crystal	symmetry	case	theory	remark	highest zone-center phonon [cm-1]
Cu2CdSiSTe2Se	Cm, No. 8	-	r2SCAN	without LO-TO splitting	435
spinel nickel germanate	-	+2% biaxial (001) strain at constant perpendicular cell length	PBEsol	without LO-TO splitting	630
V4W	I4/m, No. 87	-	PET-OMat-S (machine-learned potential)	without LO-TO splitting	246
Ni5PdCu2	I4/mmm	-	PET-OMat-S (machine-learned potential)	without LO-TO splitting	299